At the harmonic transition-state theory on RPBE//rev-vdW-DF2 level, the reaction HfCp2Cl* → HfCp2* + Cl* on Hf/N-terminated HfN(100) shows a base-10 logarithm of the forward reaction rate constant in s⁻¹ at 200 °C of 7.3, a base-10 logarithm of the forward reaction rate constant in s⁻¹ at 300 °C of 8.2, a base-10 logarithm of the forward reaction rate constant in s⁻¹ at 400 °C of 8.9 and a log10 of the reverse reaction rate per site in s⁻¹ at unit coverages and 300 °C of 5.5. According to harmonic transition-state theory on optB88-vdW//rev-vdW-DF2, the reaction Rh(CH2CHCHCH2)(Cp)* → Rh(CH2CHCHCH)(Cp)* + H* on Rh(111) precovered with 7.6 CO per nm² (surface cell area 1.57 nm²) (remark: the same calculation in rev-vdW-DF2 missed its lab check on clean surfaces' barriers; an adsorbate's ring lies on the surface, and has nearly left its metal; only an estimate, as no saddle converged; may be too fast, as any rise to the separated fragments isn't counted) has a base-10 logarithm of the forward reaction rate constant in s⁻¹ at 200 °C of 5.3, a base-10 logarithm of the forward reaction rate constant in s⁻¹ at 300 °C of 6.7 and a base-10 logarithm of the forward reaction rate constant in s⁻¹ at 400 °C of 7.7. At the harmonic transition-state theory on RPBE//rev-vdW-DF2 level, CH3C(CH2)NCCHN(ads) → CH3C(CH)NCCHN(ads) + H(ads) on CoSi2(110) with mixed Co/Si termination shows a base-10 logarithm of the forward reaction rate constant in s⁻¹ at 200 °C of 10.4, a base-10 logarithm of the forward reaction rate constant in s⁻¹ at 300 °C of 10.9, a base-10 logarithm of the forward reaction rate constant in s⁻¹ at 400 °C of 11.3 and a log10 of the reverse reaction rate per site in s⁻¹ at unit coverages and 300 °C of 9.7. According to harmonic transition-state theory on RPBE//rev-vdW-DF2, the reaction IrCp(CO)2* → IrCp(CO)* + CO* on Ir(111) precovered with 3.7 NH per nm² (surface cell area 1.61 nm²) (remark: an adsorbate's ring lies on the surface, and has nearly left its metal; the layer has a lower arrangement that the search missed; the search may have missed a lower arrangement of the layer; may be too fast, as any rise to the separated fragments isn't counted) has a base-10 logarithm of the forward reaction rate constant in s⁻¹ at 200 °C of 8.0, a base-10 logarithm of the forward reaction rate constant in s⁻¹ at 300 °C of 8.8 and a base-10 logarithm of the forward reaction rate constant in s⁻¹ at 400 °C of 9.5.